DFT results

r2SCAN+rVV10 gives MeOH adsorbed on bare tetragonal W2N(001), of the β-Mo2N type (associative (non-dissociative) adsorption at 0.68 nm⁻²) (remark: the surface is metastable, as it has a lower form) an adsorbate charge state from Bader charge analysis (net charge, electron gain negative) of -0.02 e and a ΔWF on adsorption of -0.45 eV.

rev-vdW-DF2 gives SiH₃SiH₂SiH₂ adsorbed on the Si-terminated (011) surface of MnP-type RhSi (axes b < a < c) with 8.8 Cl per nm² adsorbed beforehand (in-plane cell area 1.58 nm²) a sum of net atomic Bader charges over the adsorbate of 0.83 e, an adsorption-induced work function shift Δφ of -0.41 eV and a harmonic ν_max of the adsorbate of 2207 cm^-1.

rev-vdW-DF2 predicts that atomic H adsorbed on Al-terminated Al₃Ta(110) precovered with 17.2 H per nm² (in-plane cell area 1.4 nm²) (remark: the surface itself rearranges; the search may have missed a lower arrangement of the layer; may include a further rebuilding of the surface) has a sum of net atomic Bader charges over the adsorbate of -0.68 e, an adsorption-induced work function shift Δφ of 0.32 eV and a harmonic ν_max of the adsorbate of 1841 cm^-1.

rev-vdW-DF2 gives cyclo[C(CHCH₃)CHCHCHCH] on Ir(111) at a preadsorbed N coverage of 3.9 nm⁻² (in-plane cell area 1.03 nm²) a sum of net atomic Bader charges over the adsorbate of -0.05 e, an adsorption-induced work function shift Δφ of -1.23 eV and a harmonic ν_max of the adsorbate of 3106 cm^-1.

r2SCAN+rVV10 predicts that AsH₃ on clean In₀.₅Ga₀.₅As(110) (associative (non-dissociative) adsorption at 0.69 nm⁻²) (remark: the alloy is an ordered stand-in) has an adsorbate charge state from Bader charge analysis (net charge, electron gain negative) of 0.12 e and a vacuum energy level shift on adsorption of -0.42 eV.

rev-vdW-DF2 predicts that Sc(Me-amd)Cp2 adsorbed on Al/Sc-terminated Al3Sc(111) precovered with 6.9 H per nm² (2.03 nm² cell, Me-amd: N,N'-dimethylacetamidinate) (remark: the search may have missed a lower arrangement of the layer) has a sum of net atomic Bader charges over the adsorbate of -0.07 e, an adsorption-induced work function shift Δφ of -0.35 eV and a harmonic ν_max of the adsorbate of 3151 cm^-1.

rev-vdW-DF2 predicts that MoOCl₃ on Mo(110) with 3.6 preadsorbed C₂H₅ per nm² (in-plane cell area 1.12 nm²) (remark: it may split as it lands) has a sum of net atomic Bader charges over the adsorbate of -1.99 e, an adsorption-induced work function shift Δφ of 0.88 eV and a harmonic ν_max of the adsorbate of 463 cm^-1.

r2SCAN+rVV10 gives RuO₄ on clean Cu(100) (associative (non-dissociative) adsorption at 0.99 nm⁻²) an adsorbate charge state from Bader charge analysis (net charge, electron gain negative) of -1.82 e, a ΔWF on adsorption of 0.59 eV and an absolute value of the Hirshfeld magnetic moment on the adsorbate of 0.81 μB.

r2SCAN+rVV10 gives CH4 adsorbed on bare amorphous HfO2 (coverage 0.84 per nm², intact) (remark: one small patch, and a learned potential made the glass) an adsorbate charge state from Bader charge analysis (net charge, electron gain negative) of 0.04 e and a vacuum energy level shift on adsorption of -0.37 eV.

r2SCAN+rVV10 gives Zr(NMe2)4 (TDMAZ) adsorbed on the pristine Al(111) surface (associative (non-dissociative) adsorption at 0.91 nm⁻²) (remark: some Bader basins are ill defined) an adsorbate charge state from Bader charge analysis (net charge, electron gain negative) of -0.63 e.

rev-vdW-DF2 gives an adsorbed I atom on the mixed Ni–Si termination of NiSi(111) in the presence of preadsorbed O (10.4 atoms nm⁻²) (in-plane cell area 1.54 nm²) (remark: the surface itself rearranges; the layer rearranges into a lower form than its reference; the layer has a lower arrangement that the search missed; may include a further rebuilding of the surface) a sum of net atomic Bader charges over the adsorbate of -0.26 e, an adsorption-induced work function shift Δφ of -0.14 eV and a harmonic ν_max of the adsorbate of 116 cm^-1.

rev-vdW-DF2 gives SiH₃SiH₂SiH₂ on Si-precovered (8.9 nm⁻²), Si-terminated Mo₃Si(110) (in-plane cell area 1.35 nm²) a sum of net atomic Bader charges over the adsorbate of -0.23 e, an adsorption-induced work function shift Δφ of -0.08 eV and a harmonic ν_max of the adsorbate of 2153 cm^-1.

rev-vdW-DF2 gives SiCl₂OC(CH₃)(CHC(CH₃)(O)) adsorbed on Co/Si-terminated CoSi₂(110) a sum of net atomic Bader charges over the adsorbate of -1.88 e, a ΔΦ (after minus before adsorption) at one adsorbate per 1.62 nm² of -0.12 eV and a harmonic ν_max of the adsorbate of 3057 cm^-1.

rev-vdW-DF2 gives atomic O on mixed-terminated (Al/Co) CoAl(110) pre-dosed with 13.2 O per nm² (in-plane cell area 0.91 nm²) (remark: the surface itself rearranges; the layer rearranges into a higher form than its reference, and a lower one may exist; an adsorbed state may be short-lived; may include a further rebuilding of the surface) a sum of net atomic Bader charges over the adsorbate of -1.47 e, an adsorption-induced work function shift Δφ of 0.46 eV and a harmonic ν_max of the adsorbate of 656 cm^-1.

rev-vdW-DF2 predicts that CHCHCCHCHCHCCH_ads on rhodium (100) has a sum of net atomic Bader charges over the adsorbate of -0.78 e, a ΔΦ (after minus before adsorption) at one adsorbate per 1.16 nm² of -0.84 eV and a harmonic ν_max of the adsorbate of 3038 cm^-1.

rev-vdW-DF2 gives NiCl₂ at Ni-terminated Ni₂Si(100) (δ phase, b < a < c axis convention) precovered by 9.6 O per nm² (in-plane cell area 1.05 nm²) (remark: the surface itself rearranges; an adsorbed state may be short-lived; it may split as it lands; the layer has a lower arrangement that the search missed; may include a further rebuilding of the surface) a sum of net atomic Bader charges over the adsorbate of -0.76 e, an adsorption-induced work function shift Δφ of -0.09 eV and a harmonic ν_max of the adsorbate of 307 cm^-1.